Calculated properties

orthorhombic La3Ir5Al6 intermetallic in Pmmn / r²SCAN / PDOS(EF) of lanthanum 5d orbitals per eV per atom of La 0.55 / PDOS(EF) of lanthanum 4f orbitals per eV per atom of La 0.076 / PDOS(EF) of iridium 5d orbitals per eV per atom of Ir 0.35 / PDOS(EF) of aluminum 3p orbitals per eV per atom of Al 0.37
tetragonal Ti3Ir2Ga intermetallic in P4/mmm / r²SCAN / PDOS(EF) of titanium 3d orbitals per eV per atom of Ti 0.85 / PDOS(EF) of iridium 5d orbitals per eV per atom of Ir 0.30 / PDOS(EF) of gallium 4s orbitals per eV per atom of Ga 0.051 / PDOS(EF) of gallium 4p orbitals per eV per atom of Ga 0.22
tetragonal Co2Ni9Pd intermetallic in P4/mmm / r²SCAN / PDOS(EF) of cobalt 3d orbitals per eV per atom of Co 1.17 / PDOS(EF) of nickel 3d orbitals per eV per atom of Ni 1.01 / PDOS(EF) of palladium 4d orbitals per eV per atom of Pd 0.42
hexagonal zinc indium gallium germanide (ZnIn3Ga3Ge2) in P-62m / r²SCAN / PDOS(EF) of germanium 4p orbitals per eV per atom of Ge 0.41
monoclinic cesium plutonium vanadium sulfide (CsPuVS4) in P21/m / r²SCAN+rVV10 / PDOS(EF) of plutonium 6d orbitals per eV per atom of Pu 0.11 / PDOS(EF) of plutonium 5f orbitals per eV per atom of Pu 0.75 / PDOS(EF) of vanadium 3d orbitals per eV per atom of V 0.95 / PDOS(EF) of sulfur 3p orbitals per eV per atom of S 0.092
CaMg5In2 in Immm / r²SCAN / PDOS(EF) of calcium 3d orbitals per eV per atom of Ca 0.43 / PDOS(EF) of indium 5s orbitals per eV per atom of In 0.057 / PDOS(EF) of indium 5p orbitals per eV per atom of In 0.43
V3Cr2Ru in P4/mmm / r²SCAN / PDOS(EF) of vanadium 3d orbitals per eV per atom of V 0.47 / PDOS(EF) of chromium 3d orbitals per eV per atom of Cr 0.28 / PDOS(EF) of ruthenium 4d orbitals per eV per atom of Ru 0.20
Sc2Zr2N3 in C2/m / r²SCAN / PDOS(EF) of scandium 3d orbitals per eV per atom of Sc 0.34 / PDOS(EF) of zirconium 4d orbitals per eV per atom of Zr 0.67 / PDOS(EF) of nitrogen 2p orbitals per eV per atom of N 0.066
orthorhombic Ca3Zn3Al2 intermetallic in Pnma / r²SCAN / PDOS(EF) of calcium 3d orbitals per eV per atom of Ca 0.60 / PDOS(EF) of zinc 3d orbitals per eV per atom of Zn 0.011 / PDOS(EF) of aluminum 3p orbitals per eV per atom of Al 0.65
orthorhombic Ti3TaSn2 intermetallic in Cmmm / r²SCAN / PDOS(EF) of titanium 3d orbitals per eV per atom of Ti 0.87 / PDOS(EF) of tantalum 5d orbitals per eV per atom of Ta 0.46 / PDOS(EF) of tin 5s orbitals per eV per atom of Sn 0.015 / PDOS(EF) of tin 5p orbitals per eV per atom of Sn 0.14
monoclinic scandium zirconium selenide (Sc2ZrSe4) in C2/m / r²SCAN / PDOS(EF) of scandium 3d orbitals per eV per atom of Sc 0.28 / PDOS(EF) of zirconium 4d orbitals per eV per atom of Zr 0.42 / PDOS(EF) of selenium 4p orbitals per eV per atom of Se 0.028
Ba2Ag3Zn2 in Cmcm / r²SCAN / PDOS(EF) of barium 5d orbitals per eV per atom of Ba 0.86 / PDOS(EF) of silver 4d orbitals per eV per atom of Ag 0.029 / PDOS(EF) of zinc 3d orbitals per eV per atom of Zn 0.005
orthorhombic FeCu3La2Sr2O10 in Pbam / r²SCAN+U / PDOS(EF) of strontium 4d orbitals per eV per atom of Sr 0.006 / PDOS(EF) of lanthanum 5d orbitals per eV per atom of La 0.007 / PDOS(EF) of lanthanum 4f orbitals per eV per atom of La 0.004 / PDOS(EF) of copper 3d orbitals per eV per atom of Cu 0.24 / PDOS(EF) of iron 3d orbitals per eV per atom of Fe 0.14 / PDOS(EF) of oxygen 2p orbitals per eV per atom of O 0.16
tetragonal praseodymium copper antimonide (PrCuSb2) in P4/nmm / r²SCAN / PDOS(EF) of praseodymium 5d orbitals per eV per atom of Pr 0.27 / PDOS(EF) of copper 3d orbitals per eV per atom of Cu 0.12 / PDOS(EF) of antimony 5s orbitals per eV per atom of Sb 0.029 / PDOS(EF) of antimony 5p orbitals per eV per atom of Sb 0.38
Fr2AgBr4 in I4/mmm / r²SCAN+rVV10 / PDOS(EF) of silver 4d orbitals per eV per atom of Ag 0.81 / PDOS(EF) of bromine 4p orbitals per eV per atom of Br 0.56
tetragonal Al2CuIr2CrV2 in P-4m2 / r²SCAN / PDOS(EF) of vanadium 3d orbitals per eV per atom of V 0.70 / PDOS(EF) of chromium 3d orbitals per eV per atom of Cr 0.66 / PDOS(EF) of iridium 5d orbitals per eV per atom of Ir 0.26 / PDOS(EF) of copper 3d orbitals per eV per atom of Cu 0.10 / PDOS(EF) of aluminum 3p orbitals per eV per atom of Al 0.11
Y2Pd2B2CN in P4mm / r²SCAN / PDOS(EF) of yttrium 4d orbitals per eV per atom of Y 0.43 / PDOS(EF) of palladium 4d orbitals per eV per atom of Pd 0.23 / PDOS(EF) of boron 2p orbitals per eV per atom of B 0.25 / PDOS(EF) of carbon 2p orbitals per eV per atom of C 0.15 / PDOS(EF) of nitrogen 2p orbitals per eV per atom of N 0.095
Pd14CuSn in Amm2 / r²SCAN / PDOS(EF) of palladium 4d orbitals per eV per atom of Pd 1.20 / PDOS(EF) of copper 3d orbitals per eV per atom of Cu 0.15 / PDOS(EF) of tin 5s orbitals per eV per atom of Sn 0.11 / PDOS(EF) of tin 5p orbitals per eV per atom of Sn 0.26
orthorhombic YNiAl4 intermetallic in Pmma / r²SCAN / PDOS(EF) of yttrium 4d orbitals per eV per atom of Y 0.99 / PDOS(EF) of nickel 3d orbitals per eV per atom of Ni 0.44 / PDOS(EF) of aluminum 3p orbitals per eV per atom of Al 0.22
Y6SiSe2S3 in C2/m / r²SCAN / PDOS(EF) of yttrium 4d orbitals per eV per atom of Y 0.57 / PDOS(EF) of silicon 3p orbitals per eV per atom of Si 0.10 / PDOS(EF) of selenium 4p orbitals per eV per atom of Se 0.068 / PDOS(EF) of sulfur 3p orbitals per eV per atom of S 0.053
monoclinic barium zinc silicide (Ba3Zn4Si2) in C2/m / r²SCAN / PDOS(EF) of barium 5d orbitals per eV per atom of Ba 0.77 / PDOS(EF) of zinc 3d orbitals per eV per atom of Zn 0.008 / PDOS(EF) of silicon 3p orbitals per eV per atom of Si 0.34
tetragonal Y2PdAu3Ga4 intermetallic in P-4m2 / r²SCAN / PDOS(EF) of yttrium 4d orbitals per eV per atom of Y 0.86 / PDOS(EF) of palladium 4d orbitals per eV per atom of Pd 0.33 / PDOS(EF) of gold 5d orbitals per eV per atom of Au 0.12 / PDOS(EF) of gallium 4s orbitals per eV per atom of Ga 0.041 / PDOS(EF) of gallium 4p orbitals per eV per atom of Ga 0.42
monoclinic hafnium titanium palladium antimonide (Hf2TiPd4Sb4) in Pm / r²SCAN / PDOS(EF) of hafnium 5d orbitals per eV per atom of Hf 0.23 / PDOS(EF) of titanium 3d orbitals per eV per atom of Ti 0.59 / PDOS(EF) of palladium 4d orbitals per eV per atom of Pd 0.077 / PDOS(EF) of antimony 5s orbitals per eV per atom of Sb 0.008 / PDOS(EF) of antimony 5p orbitals per eV per atom of Sb 0.093
monoclinic Cr5Ni5Rh2 intermetallic in C2/m / r²SCAN / PDOS(EF) of chromium 3d orbitals per eV per atom of Cr 1.04 / PDOS(EF) of nickel 3d orbitals per eV per atom of Ni 1.05 / PDOS(EF) of rhodium 4d orbitals per eV per atom of Rh 0.90
monoclinic Y2Sc3Cu2 intermetallic in C2/m / r²SCAN / PDOS(EF) of yttrium 4d orbitals per eV per atom of Y 0.81 / PDOS(EF) of scandium 3d orbitals per eV per atom of Sc 0.66 / PDOS(EF) of copper 3d orbitals per eV per atom of Cu 0.066
monoclinic Ca2La3Pd2 intermetallic in C2/m / r²SCAN / PDOS(EF) of calcium 3d orbitals per eV per atom of Ca 0.37 / PDOS(EF) of lanthanum 5d orbitals per eV per atom of La 0.99 / PDOS(EF) of lanthanum 4f orbitals per eV per atom of La 0.085 / PDOS(EF) of palladium 4d orbitals per eV per atom of Pd 0.092
Sr2InGe in Amm2 / r²SCAN / PDOS(EF) of strontium 4d orbitals per eV per atom of Sr 0.26 / PDOS(EF) of indium 5s orbitals per eV per atom of In 0.010 / PDOS(EF) of indium 5p orbitals per eV per atom of In 0.39 / PDOS(EF) of germanium 4s orbitals per eV per atom of Ge 0.002 / PDOS(EF) of germanium 4p orbitals per eV per atom of Ge 0.16
tetragonal Ti3MoCo2 intermetallic in P4/mmm / r²SCAN / PDOS(EF) of titanium 3d orbitals per eV per atom of Ti 0.69 / PDOS(EF) of molybdenum 4d orbitals per eV per atom of Mo 0.91 / PDOS(EF) of cobalt 3d orbitals per eV per atom of Co 0.25
Hf2Mn2In in Cmmm / r²SCAN / PDOS(EF) of hafnium 5d orbitals per eV per atom of Hf 0.73 / PDOS(EF) of manganese 3d orbitals per eV per atom of Mn 0.62 / PDOS(EF) of indium 5s orbitals per eV per atom of In 0.063 / PDOS(EF) of indium 5p orbitals per eV per atom of In 0.32
orthorhombic Nb6VSn intermetallic in Cmmm / r²SCAN / PDOS(EF) of niobium 4d orbitals per eV per atom of Nb 0.75 / PDOS(EF) of vanadium 3d orbitals per eV per atom of V 1.17 / PDOS(EF) of tin 5s orbitals per eV per atom of Sn 0.042 / PDOS(EF) of tin 5p orbitals per eV per atom of Sn 0.19
Mg2RuAl in P4mm / r²SCAN / PDOS(EF) of ruthenium 4d orbitals per eV per atom of Ru 0.39 / PDOS(EF) of aluminum 3p orbitals per eV per atom of Al 0.35
tetragonal Zr5Fe2Pt intermetallic in I4/mcm / r²SCAN / PDOS(EF) of zirconium 4d orbitals per eV per atom of Zr 1.09 / PDOS(EF) of iron 3d orbitals per eV per atom of Fe 0.69 / PDOS(EF) of platinum 5d orbitals per eV per atom of Pt 0.25